{"compound": "(YxGd1−x)2O3 (x = 0.25)", "space_group": "Ia-3", "system": "random substitutional alloy", "method": "r²SCAN", "formation energy [eV atom⁻¹]": -3.76}
{"compound": "CaHAsO4·H2O", "space_group": "Pbcn", "system": "Si substituting for As", "method": "r2SCAN+rVV10 with HSE06 band edges", "remark": "further charges may be stable", "transition level ε(0/-1) measured from the VBM [eV]": 1.55, "transition level ε(0/-1) measured down from the CBM [eV]": 4.73}
{"compound": "Fe7Zn(101) slab", "space_group": "I4/mmm", "system": "Fe-terminated, with Fe, Fe, Fe, Fe, Fe and Fe beneath", "method": "r²SCAN", "E_vac − EF [eV]": 4.04}
{"compound": "ThCr2Si2-type LaCo2P2(001) slab", "system": "terminated by half a plane of La, with P beneath", "method": "r²SCAN", "surface energy [J/m^2]": 1.23}